Calculated properties

According to LDA, zinc-blende InP (space group F-43m) (-0.5% uniaxial strain along [111]) has a calculated smallest direct gap of 0.432 eV. As measured, unstrained InP (sphalerite, F-43m) has a band gap of 1.35 eV (at Γ).
At the EAM (force field) level, TiMoCu2 (space group P-6m2) (remark: doubtful: it relaxed to a cell whose proportions differ from the given one's by over 8%) shows an elastic constant C44 of 34.85 GPa, a Poisson's ratio (Hill average) of 0.355, a longitudinal speed of sound in a polycrystal of 4.107 km/s, a transverse speed of sound in a polycrystal of 1.948 km/s and an elastic Debye temperature of 264.0 K.